Calculated properties

We ran ωB97M-V//ωB97X-D3(BJ) on the gas-phase ion-pair formation e⁻ + CH2tBu → tBu⁺ + CH2⁻ + e⁻ (parent molecule: neopentyl radical) (remark: not checked against measurements) and found that its thermochemical threshold Eth(0 K) is 9.99 eV.
When the gas-phase dissociative electron attachment e⁻ + SiH2(NMe2)2 → SiH(NMe2)2 + H⁻ is calculated with PBE0-D3(BJ)//ωB97X-D3(BJ) (remark: not checked against measurements), the thermochemical threshold Eth(0 K) is 3.12 eV.